Calculated properties

- methylated a-SiO2 slab modeling SiOCH, bearing 2.8 Si-CH3 groups and 1.4 OH groups per nm², reaction O-H* + AlEt3 → O-AlEt2* + C2H6 (AlEt3 = triethylaluminium) at a full inhibitor layer of (dimethylamino)trimethylsilane (bound by SiMe3(NMe2) + H* → SiC3H9* + C2H7N; 0.7 per nm²), A = 1.45 nm² per cell: ωB97M-V//r2SCAN+rVV10 (remark: not checked against measurements; one patch of a glass that a learned potential made; the slab may have a lower form) transition-state energy (relative to the separated reactants) 0.53 eV, activation barrier (from the adsorbed state) 1.43 eV, shift of the transition-state energy by the inhibitor (inhibited less uninhibited surface, each at its best site) 1.22 eV, reaction energy (from the separated reactants to the adsorbed products) -1.83 eV, reaction energy (from the separated reactants to the separated products) -1.48 eV
- a-Al2O3 with a surface OH coverage of 7.2 per nm², reaction Ru(tmm)(CO)3 → Ru(tmm)(CO)2* + CO (Ru(tmm)(CO)3 = tricarbonyl(trimethylenemethane)ruthenium) at a full inhibitor layer of acetic acid (bound by AcOH + OH* → C2H3O2* + H2O; 5.4 per nm²), less one molecule per cell,, A = 1.11 nm² per cell: ωB97M-V//r2SCAN+rVV10 (remark: not checked against measurements; from a constrained structure, not a true saddle; one patch of a glass that a learned potential made; the reference layer relaxed to a lower form; the slab has a lower form) transition-state energy (relative to the separated reactants) 2.41 eV, activation barrier (from the adsorbed state) 3.05 eV, shift of the transition-state energy by the inhibitor (inhibited less uninhibited surface, each at its best site) 1.71 eV
- amorphous Si3N4 with 4.3×10¹⁴ cm⁻² NH2 and 4.3×10¹⁴ cm⁻² NH, reaction [CHO2]* + Ru(tmm)(CO)3 → [CHO2]Ru(tmm)(CO)2* + CO (Ru(tmm)(CO)3 = tricarbonyl(trimethylenemethane)ruthenium) at a full inhibitor layer of HCOOH (bound by HCOOH + NH2* → CHO2* + NH3; 4.3 per nm²), less one molecule per cell,, A = 1.16 nm² per cell: HSE06-D3(BJ)//r2SCAN+rVV10 (remark: not checked against measurements; its edge-sharing tetrahedra may be unusually reactive; one patch of a glass that a learned potential made; the slab has a lower form) transition-state energy (relative to the separated reactants) 1.03 eV, activation barrier (from the adsorbed state) 1.69 eV, reaction energy (from the separated reactants to the adsorbed products) 0.45 eV, reaction energy (from the separated reactants to the separated products) 0.70 eV
- a-HfO2 with a surface OH coverage of 6.7 per nm², reaction O-H* + HfCp(NMe2)3 → O-Hf(C5H5)(NMe2)2* + HNMe2 (HfCp(NMe2)3 = (cyclopentadienyl)tris(dimethylamido)hafnium) at a full inhibitor layer of 3-hexyne (bound by hexyne + H* → C6H11*; 2.5 per nm²), less one molecule per cell,, A = 1.19 nm² per cell: rev-vdW-DF2//r2SCAN+rVV10 (remark: not checked against measurements; one patch of a glass that a learned potential made) transition-state energy (relative to the separated reactants) -0.16 eV, activation barrier (from the adsorbed state) 0.82 eV, shift of the transition-state energy by the inhibitor (inhibited less uninhibited surface, each at its best site) 1.24 eV
- bare tungsten(110), reaction Ta(NMe2)5 → Ta(NMe2)4* + NMe2* (Ta(NMe2)5 = pentakis(dimethylamido)tantalum) at a full inhibitor layer of acetylacetone (enol) (bound by Hacac → C5H7O2* + ½ H2; 2.7 per nm²), less one molecule per cell,, A = 1.48 nm² per cell: optB88-vdW//r2SCAN+rVV10 (remark: not checked against measurements) transition-state energy (relative to the separated reactants) 0.28 eV, activation barrier (from the adsorbed state) 1.47 eV, shift of the transition-state energy by the inhibitor (inhibited less uninhibited surface, each at its best site) 2.23 eV
- bare ruthenium(0001), reaction [CHO2]* + Hf(NMe2)4 → NMe2* + [CHO2]Hf(NMe2)3* (Hf(NMe2)4 = tetrakis(dimethylamido)hafnium) at a full inhibitor layer of HCOOH (bound by HCOOH → CHO2* + ½ H2; 7.6 per nm²), less one molecule per cell,, A = 1.57 nm² per cell: optB88-vdW//r2SCAN+rVV10 (remark: not checked against measurements; from a constrained structure, not a true saddle) transition-state energy (relative to the separated reactants) 0.52 eV, activation barrier (from the adsorbed state) 1.61 eV
- pristine TiN(100), reaction Ru(tmm)(CO)3 → Ru(tmm)(CO)2* + CO* (Ru(tmm)(CO)3 = tricarbonyl(trimethylenemethane)ruthenium) at a full inhibitor layer of butylphosphonic acid (bound by BuPO3H2 → PC4H10O3* + ½ H2; 5.6 per nm²), less one molecule per cell,, A = 1.78 nm² per cell: r2SCAN+rVV10 (remark: not checked against measurements; from a constrained structure, not a true saddle) transition-state energy (relative to the separated reactants) 3.34 eV, activation barrier (from the adsorbed state) 3.88 eV, shift of the transition-state energy by the inhibitor (inhibited less uninhibited surface, each at its best site) 4.11 eV